ScSb$_2$Se$_2$S$_2$Br (C2/m, #12), +2% strain applied along the [010] axis by rVV10 -> computed band gap 1.12 eV
Ti$_3$Ni$_2$Ga (P4/mmm, #123), same cell size and shape as Sc$_3$Ni$_2$Ga by vdW-DF-cx -> computed band gap 0.00 eV